First-principles data

## ScCdSbTe [P6$_{3}$mc]
r²SCAN results
net magnetic moment: 0.0 μB per atom

## Ra$_{2}$SiO$_{4}$ [C2/m]
r²SCAN results
net magnetic moment: 0.0 μB per atom

## rhombohedral BiI$_{3}$
r²SCAN+D4 results
net magnetic moment: 0.0 μB per atom

## LiScGe [P-62m]
r²SCAN results
net magnetic moment: 0.0 μB per atom

## In$_{2}$GaO$_{4}$ [Fd-3m]
r²SCAN+rVV10 results
net magnetic moment: 0.0 μB per atom

## Ba$_{4}$Rh$_{6}$O$_{19}$ [I23]
r²SCAN results
remark: the magnetic order is undecided
net magnetic moment: 0.4 μB per atom

## Rb$_{2}$WO$_{2}$F$_{4}$ [Cm]
r²SCAN results
net magnetic moment: 0.0 μB per atom

## Zn$_{3}$Sn$_{2}$Te$_{5}$ [Cm]
r²SCAN+rVV10 results
net magnetic moment: 0.0 μB per atom

## Rb$_{4}$Hg$_{3}$Zn$_{3}$Ge$_{2}$Se$_{12}$ [C2/c]
r²SCAN results
net magnetic moment: 0.0 μB per atom

## Sn4O7F [Imm2]
r²SCAN results
net magnetic moment: 0.0 μB per atom

## RbGe [P-43n]
r²SCAN+rVV10 results
net magnetic moment: 0.0 μB per atom

## Be$_{3}$Ta$_{2}$N$_{4}$ [P-6m2]
r²SCAN results
net magnetic moment: 0.0 μB per atom

## NaFePO$_{4}$ [Pna2$_{1}$]
r²SCAN+U results
net magnetic moment: 0.0 μB per atom

## MoO3 [P21]
r²SCAN results
net magnetic moment: 0.0 μB per atom

## HfWNi$_{2}$B$_{2}$ [Pmn2$_{1}$]
r²SCAN results
net magnetic moment: 0.0 μB per atom

## TiSb2 [I4/mcm]
r²SCAN+rVV10 results
net magnetic moment: 0.0 μB per atom

## Ca$_{3}$La$_{6}$BiP$_{2}$S$_{6}$ [R-3]
r²SCAN results
net magnetic moment: 0.0 μB per atom

## Pd$_{9}$In$_{7}$Se$_{4}$ [R-3m]
r²SCAN+rVV10 results
net magnetic moment: 0.0 μB per atom

## SrIr$_{2}$As$_{2}$ [P4/nmm]
r²SCAN results
net magnetic moment: 0.0 μB per atom

## La$_{3}$Bi$_{5}$Tc$_{8}$O$_{40}$ [P1]
r²SCANh results
net magnetic moment: 0.0 μB per atom

## Na2Cd3SnO6 [Fddd]
HSE06 results
net magnetic moment: 0.0 μB per atom

## Pd3PtZn4 [I4/mmm]
r²SCAN results
net magnetic moment: 0.0 μB per atom

## ScCoSb [F-43m]
r²SCAN results
net magnetic moment: 0.0 μB per atom

## LiMg$_{2}$Bi$_{2}$ [C2/m]
r²SCAN+rVV10 results
net magnetic moment: 0.0 μB per atom

## LuTaN$_{2}$ [P6$_{3}$/mmc]
r²SCAN results
net magnetic moment: 0.0 μB per atom

## stannite Cu2ZnSiTe4 [I-42m]
HSE06 results
net magnetic moment: 0.0 μB per atom

## Cs$_{4}$TlPb$_{2}$BiO$_{6}$ [P2$_{1}$]
HSE06 results
net magnetic moment: 0.0 μB per atom

## Ca2Ge3F15 [P1]
r²SCAN+rVV10 results
net magnetic moment: 0.0 μB per atom

## Sc$_{6}$In$_{4}$S$_{13}$ [C2/m]
r²SCAN results
net magnetic moment: 0.0 μB per atom

## ZnBe$_{4}$(CN$_{2}$)$_{5}$ [C2]
r²SCANh results
net magnetic moment: 0.0 μB per atom

## FeNiSb$_{6}$ [C2/m]
r²SCAN results
net magnetic moment: 0.0 μB per atom

## Cs$_{3}$Rb$_{5}$(SeH)$_{4}$I$_{4}$ [R3m]
r²SCAN+rVV10 results
net magnetic moment: 0.0 μB per atom